Simulation summary

Q: What does DFT (r2SCAN) give for CoNi$_2$Pt (#123)?
A: The V/N is 12.0 Å3/atom.

Q: What does hybrid DFT (HSE06) give for As$_3$Cu$_4$O$_{12}$Pb (#2)?
A: The calculated smallest valence-to-conduction band separation at the same k-point is 1.24 eV.

Q: What does DFT (r2SCAN) give for Al$_4$Si$_9$Sr$_7$ (#42) (remark: metallic, and in good metals electrons carry most of the heat)?
A: The Pugh's ratio B/G is 1.43, the longitudinal wave velocity is 5.52 km s⁻¹, the transverse acoustic velocity is 3.32 km s⁻¹, the average elastic wave velocity v$_m$ is 3.67 km s⁻¹, the Debye temperature is 373 K and the minimal lattice thermal conductivity (k$_{min}$) is 0.79 W/m-K.

Task: estimate the DFT (r2SCAN) result for O$_3$ReYb (#62).
Answer: largest sphere-integrated spin magnetisation 1.12 μB, average spin splitting in the highest 1 eV of occupied states 0.003 eV, average spin splitting in the lowest 1 eV of unoccupied states 0.009 eV and stabilization energy of the best altermagnetic state over the best competing magnetic state 25 meV per magnetic atom

Q: What does DFT (r2SCAN) give for Li$_8$O$_9$Ta$_2$ (#2)?
A: The average volume of lithium atoms by Bader partitioning is 3.0 Å^3, the average volume of tantalum atoms by Bader partitioning is 8.9 Å^3 and the average volume of oxygen atoms by Bader partitioning is 15.2 Å^3.

Q: What does DFT (r2SCAN) give for Rh$_2$S$_3$Sn (#164)?
A: The C$_{abs}$/V of a small sphere in water (400–700 nm) is 13 μm²/μm³ and the C$_{abs}$/V of a small sphere in water (700–1350 nm) is 5.5 μm²/μm³.

Q: What does r²SCAN+rVV10 give for AsLaSe (#64)?
A: The formation energy is -1.79 eV per atom.

Task: estimate the DFT (r2SCAN) result for IrO$_6$PdSr (#163).
Answer: electron band mass 25.00 mₑ

Task: estimate the DFT (r2SCAN) result for Ca2MgRh2In3 (Cm).
Answer: V/N 22.2 Å3/atom

Task: estimate the DFT (r2SCAN) result for N$_8$Ti$_7$V (#225).
Answer: average Ti Bader charge 1.85 e, average V Bader charge 1.57 e and average N Bader charge -1.82 e

Task: estimate the hybrid DFT (HSE06) result for BiO$_2$ (#87).
Answer: bandgap calculated with spin–orbit coupling (SOC) 0.00 eV
Experimentally, BiO2 (monoclinic, C2/c) has an optical gap of 2.0 eV (powder, UV-Vis diffuse reflectance).

Q: What does DFT (r2SCAN) give for SnZr$_3$ (#63)?
A: The plasma frequency ω$_p$ is 2.81 eV, the Fermi-surface rms average of v$_F$ is 3.17 ×10⁵ m/s, the resistivity–mean free path product (ρλ) is 21.4 ×10⁻¹⁶ Ω m², the smallest intraband plasma frequency is 2.52 eV, the maximum Drude plasma frequency is 2.99 eV and the resistivity scaling figure of merit ρλ for the best axis is 19.4 ×10⁻¹⁶ Ω m².